Simulation summary

[BEEF-vdW on rev-vdW-DF2 geometries] bare (0001)-oriented cobalt surface, ordered monolayer of the carboxylic acid C12H24O3 (R-COOH → RCOO* + ½ H2, R = 11-hydroxyundecyl), 4.76 molecules per nm², 1 per cell (remark: not checked against measurements; uncertain by about 0.2 μB): adsorption-induced change in the spin magnetic moment of the ferromagnetic slab = 0.0 μB per molecule
[optB88-vdW on rev-vdW-DF2 geometries] bare (111)-oriented nickel surface, ordered monolayer of the carboxylic acid C11H5F17O2 (R-COOH → RCOO* + ½ H2, R = 1H,1H,2H,2H-perfluorodecyl), 3.21 molecules per nm², 1 per cell (remark: not checked against measurements; uncertain by about 0.2 μB): adsorption-induced change in the spin magnetic moment of the ferromagnetic slab = 0.1 μB per molecule